crystal & symmetry & system & theory & remark & result \\
\hline
single interstitial Sn atom in a-Zr$_2$Al$_2$O$_7$ & - & net charge +3, mean of per-cell minimum-energy sites & DFT-r2SCAN & a learned potential made the glass & Bader charge of Sn 1.95 e; net spin moment 1 μB \\
Ru(0001) surface reaction Ru(cymene)(chd)* → Ru(cyclo[C(CH(CH$_3$)$_2$)CHCHC(CH$_2$)CHCH])(chd)* + H* in the presence of 5.7 CO per nm² & - & 1.59 nm² cell, chd: 1,3-cyclohexadiene, cymene: p-cymene & rev-vdW-DF2 & this method missed its lab check on clean surfaces' barriers; any barrier to entering the layer is left out & energy of the transition state relative to the gas-phase reactant -1.62 eV \\
HfO2/SiO2 on Si(110) & - & Si atom (bonded to 3 O at 1.63 to 1.73 Å; 1.4 Å from the defect's centre; 0.9 Å into the amorphous SiO2 from the SiO2/HfO2 interface nearest the channel's upper face) at an O vacancy (charge 0; 1.0 Å into the amorphous SiO2 from the SiO2/HfO2 interface nearest the channel's upper face) in a stack & DFT-HSE06 & one small model of the interface & intrinsic-atomic-orbital (IAO) charge of Si (ground state) 1.08 e \\
PtAl$_2$ & Fm-3m & fluorite phase, constant 2 GPa hydrostatic tensile prestress, uniaxial tension along [111] with all other stresses relaxed, stress and strain measured from the prestressed state & DFT-r2SCAN & - & distance between the Pt-Al neighbours that the load stretches most (at 12.5% tensile strain) 2.753 Å; distance between the Pt-Al neighbours that the load stretches most (at 15% tensile strain) 2.802 Å \\